compound & case & theory & remark & result \\
\hline
underdense amorphous InGaZnO4 of density 4.75 g/cm³ & In atom (bonded to 5 O at 2.05 to 2.24 Å) (the higher in coupling of 2 such), quenched sample no. 3, free of defects & r2SCAN with semicore states & such values missed their lab check, which had only other elements; a learned potential made the glass & ¹¹⁵In NMR quadrupolar coupling parameter C_Q 155 MHz \\
a-InGaO (In:Ga = 3:1) & In atom (with a share of the trapped electrons; neighbours O at 2.12, 2.13, 2.14 and 2.34 Å; nearest metal In at 3.00 Å; 1.79 Å from the defect) at an O vacancy (charge 0; the missing O was bonded to 3 In; nearest metals In at 1.8 Å, In at 2.2 Å, In at 2.3 Å, In at 2.8 Å and Ga at 3.8 Å) & HSE06 on r2SCAN geometries & such values missed their lab check, which had only other elements; a learned potential made the glass & ¹¹⁵In NMR quadrupolar coupling parameter C_Q 243 MHz; EFG asymmetry parameter η 0.62 \\
amorphous 1:3:6 indium-gallium-zinc oxide & In atom (with a share of the trapped electrons; neighbours O at 2.18, 2.22, 2.28 and 2.28 Å; nearest metal Zn at 2.94 Å; 2.71 Å from the defect) at interstitial H (charge -1; as a hydroxyl; nearest metals Zn at 2.4 Å, Zn at 2.4 Å, Zn at 2.6 Å, Zn at 2.7 Å and In at 2.7 Å) & r²SCAN & such values missed their lab check, which had only other elements; a learned potential made the glass; it may ionize in a larger cell; metals trap two of the electrons, and in HSE06 such forms are almost never as stable as charge +1 & ¹¹⁵In NMR quadrupolar coupling parameter C_Q -223 MHz; EFG asymmetry parameter η 0.18 \\
amorphous 10:1:1 indium-gallium-zinc oxide & In atom (bonded to 6 O; 3.39 Å from the defect) at interstitial H (charge +1; as a hydroxyl; nearest metals In at 2.5 Å, In at 2.7 Å, Ga at 2.7 Å, In at 2.8 Å and In at 2.9 Å) & r²SCAN & such values missed their lab check, which had only other elements; a learned potential made the glass; includes a lasting rearrangement of the glass & ¹¹⁵In NMR quadrupolar coupling parameter C_Q -123 MHz; EFG asymmetry parameter η 0.58 \\
amorphous 4:1:1 indium-gallium-zinc oxide & In atom (bonded to 6 O; to 5 O without the defect; 2.72 Å from the defect) at an O vacancy (charge +2; the missing O was bonded to 4 In; nearest metals In at 2.2 Å, In at 2.2 Å, In at 2.7 Å, In at 3.4 Å and In at 3.7 Å) & LAK on r2SCAN geometries & such values missed their lab check, which had only other elements; a learned potential made the glass; includes a lasting rearrangement of the glass; the sign means little, as η is near 1 & ¹¹⁵In NMR quadrupolar coupling parameter C_Q 325 MHz \\
amorphous 4:2:3 indium-gallium-zinc oxide & In atom (bonded to 6 O; 3.83 Å from the defect) at an O vacancy holding one H (charge -1; as H on metal; the missing O was bonded to 1 In, 1 Ga and 2 Zn; nearest metals In at 1.4 Å, In at 2.1 Å, In at 2.1 Å, Zn at 3.0 Å and Ga at 3.4 Å) & r²SCAN & such values missed their lab check, which had only other elements; a learned potential made the glass; metals trap two of the electrons, and in HSE06 such forms are almost never as stable as charge +1 & ¹¹⁵In NMR quadrupolar coupling parameter C_Q -274 MHz; EFG asymmetry parameter η 0.60 \\
amorphous In-Ga-Zn oxide (In:Ga:Zn = 2:1:1) & In atom (bonded to 6 O; 3.37 Å from the defect) at an O vacancy holding two H (charge 0; as two H on metals; the missing O was bonded to 2 In and 2 Zn; nearest metals Zn at 2.0 Å, In at 2.1 Å, In at 2.2 Å, Zn at 2.5 Å and Zn at 3.4 Å) & LAK on r2SCAN geometries & such values missed their lab check, which had only other elements; a learned potential made the glass & ¹¹⁵In NMR quadrupolar coupling parameter C_Q 191 MHz \\
amorphous form of In2O3 & In atom (bonded to 6 O at 2.09 to 2.24 Å), quenched sample no. 1, free of defects & HSE06 on r2SCAN geometries & such values missed their lab check, which had only other elements; a learned potential made the glass & ¹¹⁵In NMR quadrupolar coupling parameter C_Q -98 MHz \\